Calculated properties

[GGA-PBE] ZnSnO3 (zinc tin trioxide) [#62]: E_f = -1.48 eV per atom
[GGA-PBEsol] ZrAgGe [#139], under uniaxial strain of +0.5% in the [110] direction: DOS near E_F (about ±0.2 eV) = 0.287 states/eV per atom, energy relative to the unstrained structure = 0.325 meV/atom, σ (uniaxial, tension positive) = 1.319 GPa